{"compound": "tetragonal Pd₁₂Au₃Sb", "space_group": "P4/mmm, #123", "system": "Pt_Au defect (site 1 of 2), 1 out of 6", "method": "r2SCAN meta-GGA", "DOS within ~0.4 eV of EF [states/eV per atom]": 1.097}
{"compound": "CsCl-type ZrCo", "system": "V_Co⁰ defect, 32 atoms/cell", "method": "BEEF-vdW", "remark": "not the ground state", "DOS within ~0.4 eV of EF [states/eV per atom]": 0.976, "spin polarisation in the vicinity of the Fermi level [%]": 20.63, "net magnetic moment of the simulation cell (spin only) [μ_B]": 12.9, "largest local magnetic moment (spin contribution) [μ_B]": 1.184}
{"compound": "tetragonal Ba₂MgAu₃Zn₄", "space_group": "P4̄m2, #115", "system": "Baᵢ⁰ defect, 30 atoms/cell", "method": "DFT-LDA", "DOS within ~0.4 eV of EF [states/eV per atom]": 0.512}
{"compound": "tetragonal HfTiAuCu", "space_group": "P4mm, #99", "system": "Co_Cu defect, x_Co = 25%", "method": "DFT-LDA", "DOS within ~0.4 eV of EF [states/eV per atom]": 0.725}
{"compound": "D019 Fe₃Ga", "system": "Ni_Fe defect, 1 out of 18", "method": "optPBE-vdW", "DOS within ~0.4 eV of EF [states/eV per atom]": 0.792, "spin polarisation in the vicinity of the Fermi level [%]": -25.82, "net magnetic moment of the simulation cell (spin only) [μ_B]": 37.81, "largest local magnetic moment (spin contribution) [μ_B]": 2.288}
{"compound": "Pd5Si", "space_group": "Cmcm", "system": "neutral Pd vacancy (next to 12 Pd), 36-atom cell", "method": "DFT (PBEsol)", "DOS within ~0.4 eV of EF [states/eV per atom]": 0.700}
{"compound": "tetragonal MgTiGa₂", "space_group": "P4/mmm, #123", "method": "r2SCAN+SOC", "DOS within ~0.4 eV of EF [states/eV per atom]": 0.386}
{"compound": "tetragonal NiAg₂Zn₅", "space_group": "I4/mmm, #139", "system": "V_Zn⁰ defect (13-fold site), 32 atoms/cell", "method": "vdW-DF2", "DOS within ~0.4 eV of EF [states/eV per atom]": 0.272}
{"compound": "orthorhombic Ta₄W₃Ru", "space_group": "Pmmm, #47", "method": "DFT (PBEsol)", "DOS within ~0.4 eV of EF [states/eV per atom]": 0.492}
{"compound": "trigonal Sr₃HfV₂O₉", "space_group": "P3̄m1, #164", "system": "Bi_V defect, 1 out of 4", "method": "BLYP", "DOS within ~0.4 eV of EF [states/eV per atom]": 0.150, "spin polarisation in the vicinity of the Fermi level [%]": 59.86, "net magnetic moment of the simulation cell (spin only) [μ_B]": 2, "largest local magnetic moment (spin contribution) [μ_B]": 0.955}
{"compound": "trigonal TaSi₂", "space_group": "P3₁12, #151", "method": "r2SCAN+rVV10", "DOS within ~0.4 eV of EF [states/eV per atom]": 0.284}
{"compound": "orthorhombic Sb₃Te₄", "space_group": "Cmmm, #65", "method": "DFT (PBEsol)", "DOS within ~0.4 eV of EF [states/eV per atom]": 0.375}
{"compound": "UCu5", "space_group": "F-43m", "method": "BEEF-vdW", "DOS within ~0.4 eV of EF [states/eV per atom]": 2.346}
{"compound": "orthorhombic AgCrSnSe₄", "space_group": "Imma, #74", "method": "DFT-LDA", "DOS within ~0.4 eV of EF [states/eV per atom]": 0.338, "spin polarisation in the vicinity of the Fermi level [%]": 24.83, "largest local magnetic moment (spin contribution) [μ_B]": 2.865}
{"compound": "Zr₃AlC₂ MAX phase", "space_group": "P6₃/mmc, #194", "system": "Ge_C defect, 1 out of 12", "method": "r2SCAN meta-GGA", "DOS within ~0.4 eV of EF [states/eV per atom]": 0.298}
{"compound": "tetragonal HfCrPt₆", "space_group": "P4/mmm, #123", "method": "HSE06 hybrid DFT", "DOS within ~0.4 eV of EF [states/eV per atom]": 0.519, "spin polarisation in the vicinity of the Fermi level [%]": 11.82, "largest local magnetic moment (spin contribution) [μ_B]": 3.536}
{"compound": "rhombohedral Zr₄NbNi₅Sn₅", "space_group": "R3m, #160", "system": "Ge_Sn defect (site 5 of 5), 1 out of 15", "method": "DFT (PBEsol)", "DOS within ~0.4 eV of EF [states/eV per atom]": 0.311}
{"compound": "orthorhombic Hf₄Zr₂FeAs₂", "space_group": "Amm2, #38", "method": "r2SCAN meta-GGA", "DOS within ~0.4 eV of EF [states/eV per atom]": 0.771, "G_Hill [GPa]": 76.92, "E_VRH [GPa]": 194.9, "mixing enthalpy with respect to P6̄2m Zr₆FeAs₂ and P6̄2m Hf₆FeAs₂ [meV/atom]": 30.05, "Poisson's ratio (Hill)": 0.267, "vL (polycrystal) [km/s]": 4.736}
{"compound": "Yb2Pd2In", "space_group": "P4/mbm", "system": "neutral Yb vacancy, 40-atom cell", "method": "HSE06 hybrid DFT", "remark": "doubtful", "DOS within ~0.4 eV of EF [states/eV per atom]": 0.336}
{"compound": "hexagonal Ta₂V₃Sn", "space_group": "P6₃/mmc, #194", "system": "Hᵢ⁰ defect, 36 atoms/cell", "method": "r2SCAN meta-GGA", "DOS within ~0.4 eV of EF [states/eV per atom]": 1.006}
{"compound": "monoclinic ordered Sn₀.₁₈₇₅Ge₀.₀₆₂₅Si₀.₇₅", "space_group": "Cm, #8", "method": "HSE06 hybrid DFT", "remark": "doubtful: the average over energy may be far from the value at the Fermi level itself, and can even change the other way", "DOS within ~0.4 eV of EF [states/eV per atom]": 0.065}
{"compound": "tetragonal SrCuAs", "space_group": "I4₁md, #109", "method": "DFT (PBEsol)", "DOS within ~0.4 eV of EF [states/eV per atom]": 0.254}
{"compound": "tetragonal Ga₃S₄", "space_group": "I4₁/amd, #141", "system": "Zn_Ga defect (4-fold site), 1 out of 12", "method": "OFR2", "DOS within ~0.4 eV of EF [states/eV per atom]": 0.228}
{"compound": "rhombohedral Sc₃TlB", "space_group": "R3̄m, #166", "system": "Se_B defect, 1 out of 7", "method": "HSE06 hybrid DFT", "DOS within ~0.4 eV of EF [states/eV per atom]": 0.498}